Q: What does r2SCAN give for an O atom (bonded to 1 Ga and 2 Zn; 1.73 Å from the defect) at interstitial H (charge +1; as a hydroxyl; nearest metals Ga at 2.3 Å, Zn at 2.4 Å, Zn at 2.5 Å, Ga at 2.6 Å and Zn at 3.2 Å) in amorphous phase of InGaZnO₄ (3 K/ps quench) (remark: such values missed their lab check; a learned potential made the glass)?
A: The quadrupole coupling C_Q of ¹⁷O is 4.33 MHz and the field-gradient asymmetry η is 0.66.

Task: estimate the LAK on r2SCAN geometries result for an O atom (bonded to 2 In and 1 Ga; 2.60 Å from the defect) at interstitial H (charge -1; as H on metal; nearest metals Ga at 1.7 Å, In at 2.0 Å, Ga at 2.7 Å, In at 3.3 Å and In at 3.3 Å) in amorphous In-Ga oxide (In:Ga = 1:1) (remark: such values missed their lab check; a learned potential made the glass; usually not the lowest form at this charge).
Answer: quadrupole coupling C_Q of ¹⁷O 4.38 MHz

Q: What does r2SCAN give for an O atom (bonded to 3 In and 1 Ga at 1.90 to 2.29 Å) in non-crystalline In–Ga–Zn oxide with [In]:[Ga]:[Zn] = 4:2:3 (defect-free, melt-quenched sample 6) (remark: such values missed their lab check; a learned potential made the glass)?
A: The quadrupole coupling C_Q of ¹⁷O is 3.74 MHz and the field-gradient asymmetry η is 0.20.

Q: What does HSE06 on r2SCAN geometries give for an O atom (bonded to 4 In; 3.26 Å from the defect) at interstitial H (charge -1; as a hydroxyl; nearest metals In at 2.4 Å, In at 2.6 Å, In at 2.7 Å, In at 2.8 Å and Ga at 3.1 Å) in amorphous In-Ga oxide (In:Ga = 2:1) (remark: such values missed their lab check; a learned potential made the glass; metals trap two of the electrons, and in HSE06 such forms are almost never as stable as charge +1; the sign means little, as η is near 1)?
A: The quadrupole coupling C_Q of ¹⁷O is 1.79 MHz.

Q: What does r2SCAN give for an O atom (bonded to 1 In and 2 Zn; 2.59 Å from the defect) at interstitial H (charge -1; as H on metal; nearest metals Zn at 1.7 Å, Zn at 1.9 Å, In at 2.2 Å, Zn at 2.7 Å and Ga at 3.5 Å) in non-crystalline In–Ga–Zn oxide with [In]:[Ga]:[Zn] = 1:1:2 (remark: such values missed their lab check; a learned potential made the glass; usually not the lowest form at this charge; the sign means little, as η is near 1)?
A: The quadrupole coupling C_Q of ¹⁷O is 4.05 MHz and the field-gradient asymmetry η is 0.93.

Task: estimate the LAK on r2SCAN geometries result for an O atom (bonded to 1 In, 1 Ga and 1 Zn; 2.88 Å from the defect) at an O vacancy (charge +2; the missing O was bonded to 1 Ga and 3 Zn; nearest metals Zn at 2.2 Å, Ga at 2.5 Å, Zn at 2.6 Å, Zn at 2.7 Å and Zn at 3.4 Å) in amorphous In-Ga-Zn oxide (In:Ga:Zn = 1:3:6) (remark: such values missed their lab check; a learned potential made the glass).
Answer: quadrupole coupling C_Q of ¹⁷O 5.41 MHz

Q: What does HSE06 on r2SCAN geometries give for an O atom (of a hydroxyl; neighbours Zn at 2.00 Å (which has 4 O), In at 2.18 Å (6 O); H at 0.976 Å; 0.98 Å from the defect) at interstitial H (charge +1; as a hydroxyl; nearest metals Zn at 2.4 Å, Zn at 2.4 Å, In at 2.7 Å, In at 3.4 Å and Ga at 3.5 Å) in non-crystalline In–Ga–Zn oxide with [In]:[Ga]:[Zn] = 2:2:1 (remark: such values missed their lab check; a learned potential made the glass)?
A: The quadrupole coupling C_Q of ¹⁷O is 6.80 MHz and the field-gradient asymmetry η is 0.73.

Task: estimate the LAK on r2SCAN geometries result for an O atom (bonded to 2 In and 2 Zn; 3.58 Å from the defect) at an O vacancy holding one H (charge -1; as H on metal; the missing O was bonded to 1 In and 2 Zn; nearest metals Zn at 1.8 Å, Zn at 2.0 Å, In at 2.2 Å, In at 3.2 Å and Zn at 3.3 Å) in amorphous In-Zn mixed oxide with a molar In-to-Zn ratio of 1:2 (remark: such values missed their lab check; a learned potential made the glass; it may ionize in a larger cell; metals trap two of the electrons, and in HSE06 such forms are almost never as stable as charge +1).
Answer: quadrupole coupling C_Q of ¹⁷O 4.61 MHz